First-principles data

| formula | system | method | remark | result |
|---|---|---|---|---|
| near-interface O vacancy with 2 N substituted for 2 O beside it, for amorphous Al2O3 on amorphous InGaZnO4 | 0.2 angstroms inside the InGaZnO4 (amorphous) from interface 1 | HISS | one site in one model; a metastable level in HSE06; the same calculation in HSE06 missed its lab check | trap energy ET − EV for the +1/0 transition, with respect to the a-InGaZnO4 valence band 2.55 eV |
| oxygen vacancy near the a-SiO2/a-InGaZnO4 interface | 5.6 Å from interface 2 in a-SiO2, coordinated by 2 Si | HSE06 hybrid DFT | one site in one model; one charge is only metastable; not converged with the cell's size; this method missed its lab check | trap energy ET − EV for the +2/+1 transition, with respect to the a-InGaZnO4 valence band 3.98 eV; EC − Et (+2/+1, a-InGaZnO4) -1.35 eV; trap energy ET − EV for the +2/+1 transition, with respect to the a-SiO2 valence band 4.76 eV; EC − Et (+2/+1, a-SiO2) 2.71 eV |